SevenNet-0 (machine-learned potential) run on CePt₂RhB (#123) finished: formation energy referenced to the Pm3̄m phases of CeRh₃B and CePt₃B = -40.69 meV atom⁻¹